## Ge(OSiH3)(SiH3)2-SiH3 + HF2⁻(aq) (Ge–Si cleavage, cluster model of SiGe under native oxide), extra explicit waters: 3, etchant: 1 M, mechanism: direct (no adduct), path: alternative to the lowest found
ωB97M-V/SMD//B3LYP-D4 results
remark: this method missed its lab check; ωB97M-V's barriers for Ge and SiGe are far above those from measured etch rates
activation free energy at 25 °C (largest rise from the reactants or any earlier minimum): 152.4 kJ/mol

## gaseous GaMe3(OH2), name: aquatrimethylgallium
ωB97M-V//ωB97X-D3(BJ) results
C(2p) character of the hole left by vertical ionisation: 75 %
Ga(4p) character of the hole left by vertical ionisation: 10 %
H(1s) character of the hole left by vertical ionisation: 7 %
C(2s) character of the hole left by vertical ionisation: 5 %
RMS radius of the orbital vacated by vertical ionization: 1.9 Å

## CH3CH(CH2)NC* on Ni(111)
RPBE//rev-vdW-DF2 results
remark: the same calculation in rev-vdW-DF2 missed its lab check
formation energy relative to CH4(g), NH3(g) and H2(g): 5.76 eV

## polar orthorhombic ZrO2 (Pca21) with clustered Ce dopants on 12.5% of the cation sites, fully relaxed Zr28Ce4O64 supercell
r2SCAN+rVV10 results
Born effective charge Z* of Ce (average): 5.57 e
Born effective charge Z* of Zr (average): 5.44 e
Born effective charge Z* of O (average): -2.73 e